1. TiNbMo2 intermetallic in Imm2, (010) slab, 4.5 Å thin film: PBE near-Fermi-level density of states (DOS, window half-width ≈ 0.2 eV) 1.376 states/eV per atom
2. magnesium zinc selenide (MgZn3Se4) in P-43m: PET-MAD-S 1.6 (machine-learned potential) Voigt–Reuss–Hill shear modulus 25.97 GPa, aggregate Young's modulus Y (VRH) 67.69 GPa, maximum phonon frequency at Γ (simulation cell) 303.7 cm^-1, ZnSe–MgSe mixing energy (F-43m endmembers as reference) 13.84 meV per atom, Poisson's ratio (Voigt–Reuss–Hill average) 0.303, aggregate compressional wave velocity VP 4.412 km/s
3. manganese iridium bromide (MnIrBr6) in C2/c: rev-vdW-DF2 mean interatomic distance between manganese and its 6 nearest neighbouring atoms 2.556 Å
4. CoPt intermetallic, thin (110)-oriented layer, ≈11 Å thick, Pt → Al substitution at the outermost Pt sites: PBE (remark: doubtful) spin polarization near EF -70.51 %
5. GeSe2 in Fdd2, (100) surface, 12.7 Å film: PBEsol calculated minimum vertical band gap 1.149 eV; vs measured: bulk GeSe2 (P21/c): band gap = 2.5 eV (crystalline)
6. titanium cobalt germanide (Ti4Co7Ge6) in Im-3m, neutral Co(Ti) center, pure-element reservoirs, 34-atom supercell: LDA E_f 2.39 eV
7. C15 ZrMo2 in Fd-3m, neutral Mo-on-Zr antisite, 24-atom cell, Mo-rich: PET-OMAD-S (machine-learned potential) E_f 1.16 eV
8. ZrTiP2Cl2, two-dimensional crystal: r2SCAN (remark: doubtful) ionization potential 6.77 eV
9. wurtzite InP(10-10) surface, 14.6 Å thin film: HSE06@PBE CBM depth below vacuum 4.11 eV; vs measured: InP (F-43m): electron affinity = 4.37 eV (approximate value)
10. zirconium scandium vanadium telluride (Zr5ScVTe2) in Amm2: r2SCAN mean interatomic distance between scandium and its 2 nearest neighbouring atoms 2.684 Å
11. cadmium mercury sulfide (CdHgS2) in R3m, As(S) center (next to 3 Cd and 1 Hg), sublattice concentration 1/14: r2SCAN substitution energy E_sub 2.16 eV
12. indium aluminum arsenide (InAlAs2) in P3m1, (11-20) slab, 4.1 Å thin film: r2SCAN CBM depth below vacuum 3.56 eV
13. potarite (PdHg) in P4/mmm, neutral Pd(Hg) center, 32-atom supercell: r2SCAN near-Fermi-level density of states (DOS, window half-width ≈ 0.4 eV) 0.277 states/eV per atom
14. Cu2Al3 intermetallic in P-1, neutral Al(Cu) center, 35-atom host supercell, Cu-rich regime: PBEsol E_f 0.66 eV
15. indium gallium selenide (InGa3Se4) in P3m1, Si(Ga) center (site 2 of 3), sublattice concentration 1/12: PBE+D3(BJ) calculated largest energy gap near the Fermi level 0.335 eV, calculated ε(lowest unoccupied) − ε(highest occupied) 0.000 eV
16. strontium iridium oxide (SrIrO3) in Cmcm: PBE near-Fermi-level density of states (DOS, window half-width ≈ 0.4 eV) 0.470 states/eV per atom, spin polarization near EF -9.91 %, maximum local spin moment 0.217 Bohr magnetons
17. alpha-CdSO4(100) surface, 6.6 Å thin film: PBE calculated E_gap 2.91 eV
18. PtPdGeSi(010) surface in P2_1/m, 5.4 Å thin film: r2SCAN (remark: doubtful: it includes the strain energy of another functional's geometry) specific surface energy 1.37 J m⁻²
19. yttrium manganese silicide (YMnSi) in P4/nmm, (100) slab, 9.7 Å thin film: PBEsol net magnetic moment μ 0.64 μB/atom
20. tetragonal Pt2Si, neutral Vac(Si) center, 24-atom host supercell, Si-rich regime: PBEsol E_f 2.88 eV
21. GaAl5As6 in Pmm2, Sn substituting for As (site 2 of 4), 1 in 12: PBE+D3(BJ) calculated largest energy gap near the Fermi level 0.540 eV, calculated ε(lowest unoccupied) − ε(highest occupied) 0.000 eV
22. BAs, C(As) center in a sheet, sublattice concentration 1/16: PBEsol electron work function 5.21 eV
23. Al4GeSiS10 in Pmn21, neutral S vacancy (site 4 of 8), 32-atom cell, from the pure elements: PBE+D3 (remark: doubtful: it includes the strain energy of another functional's geometry) E_f 0.95 eV
24. RuIrCo intermetallic in Imm2, (100) slab, 5.4 Å thin film: PBE specific surface energy 2.77 J m⁻²